Simulation summary

We ran r2SCAN on NP2W3 (P-62c) (remark: doubtful: the cell and its end members may not have kept one structure) and found that its ΔE_mix vs. P-6m2 WN and P-6m2 WP is 245.4 meV per atom.